Compound & Case & Theory & Remark & Threshold recoil energy [eV] & Ratio of the threshold recoil energy to the frozen-atom removal energy \\
\hline
Si(100)-(2×1), with one H on each dimer atom, then modified (H replaced by Cl: 5.1 per nm²) & recoil ejection of Cl from the surface, kick along the outward normal to the Cl atom, which has 1 Cl-Si bond to the surface and is outermost, 1.18 nm² cell at 0 K & r2SCAN molecular dynamics & this method missed its lab check on differences between elements' cohesive energies & 5.01 & 1.22 \\